At the PBEsol ΔSCF on r2SCAN geometries level, Te on Si's site next to interstitial N in diamond cubic Si (Fd-3m) (charge +1, atom: Te with 4 Si at 2.56 to 2.99 Å, part of the defect) (remark: such values missed their lab check, which had only other elements; one k-point can split like atoms by about 0.3 eV) shows a ΔE$_{B}$(Te 3d) relative to Te_Si (q = +2) of -0.84 eV.